First-principles data

Within r2SCAN+rVV10//rev-vdW-DF2, the reaction MoH2Cp2* → MoHCp2* + H* on Mo(110) precovered with 11.4 H per nm² (1.75 nm² cell) (remark: the same calculation in rev-vdW-DF2 missed its lab check on clean surfaces' barriers; the clean surface's value is doubtful) is found to have a ΔETS relative to the clean surface (gas-phase reference for both) of 1.26 eV.
the reaction IrCl* → Ir* + Cl* on Ir(111) precovered with 16.5 Si per nm² (1.03 nm² cell) was studied in optB88-vdW//rev-vdW-DF2 (remark: the same calculation in rev-vdW-DF2 missed its lab check on clean surfaces' barriers; the layer has a lower arrangement that the search missed; the saddle has no imaginary mode on a rigid slab; the surface itself rearranges; counts from the reactant's rearranged layer; the top may be too high, as its layer is in a higher form than the reactant's; the layer is metastable), where its ΔETS relative to the clean surface (gas-phase reference for both) equals -2.20 eV.
bond cleavage in N₂H₄* to yield NH₂NH* and H* on Rh(111) with an acetylacetonate adlayer of 1.3 ligands nm⁻² (1.57 nm² cell, acac: acetylacetonate) was studied in r2SCAN+rVV10//rev-vdW-DF2 (remark: the same calculation in rev-vdW-DF2 missed its lab check on clean surfaces' barriers; the slab's lower magnetic state isn't used; the clean surface's cell may differ in width), where its ΔETS relative to the clean surface (gas-phase reference for both) equals -0.11 eV.
the reaction Ru(C2H5)Cp(CO)2* + O* → Ru(C2H4)Cp(CO)2* + OH* on Ru(10-15) precovered with 5.9 O per nm² (1.69 nm² cell) was studied in RPBE//rev-vdW-DF2 (remark: the layer rearranges into a higher form than its reference, and a lower one may exist; the search may have missed a lower arrangement of the layer; the clean surface was searched harder than the layer; the clean surface's cell may differ in width; it binds differently on the clean surface), where its ΔETS relative to the clean surface (gas-phase reference for both) equals 1.81 eV.
the reaction TiBr4* → TiBr3* + Br* on Si-terminated C54-TiSi2(111) precovered with 8.8 Br per nm² (1.36 nm² cell) was studied in r2SCAN+rVV10//rev-vdW-DF2 (remark: the same calculation in rev-vdW-DF2 missed its lab check on clean surfaces' barriers; the layer has a lower arrangement that the search missed; the barrier may be too high, as the path starts above the reactants' lowest state; the surface itself rearranges; the layer rearranges into a higher form than its reference, and a lower one may exist; the search may have missed a lower arrangement of the layer; may include a further rebuilding of the surface; the layer is metastable; DFT didn't follow the whole path; it binds differently on the clean surface), where its ΔETS relative to the clean surface (gas-phase reference for both) equals 3.02 eV.
Within RPBE//rev-vdW-DF2, the reaction H2* → 2 H* on Al-terminated θ-CuAl2(001) precovered with 9.6 Cl per nm² (1.46 nm² cell) (remark: the layer has a lower arrangement that the search missed; the saddle has no imaginary mode on a rigid slab; the surface itself rearranges; may include a further rebuilding of the surface; DFT didn't follow the whole path; it binds differently on the clean surface) is found to have a ΔETS relative to the clean surface (gas-phase reference for both) of 0.46 eV.
Within RPBE//rev-vdW-DF2, hydrogen transfer to the surface (SiH₂I₂* → SiHI₂* + H*) on tetragonal MoSi₂(112) with Si termination and an initial Si adatom density of 16.9 nm⁻² (1.24 nm² cell) (remark: the layer has a lower arrangement that the search missed; the surface itself rearranges; counts from the reactant's rearranged layer; a lower path, on which other bonds change too, may exist; the clean surface was searched harder than the layer) is found to have a ΔETS relative to the clean surface (gas-phase reference for both) of 0.18 eV.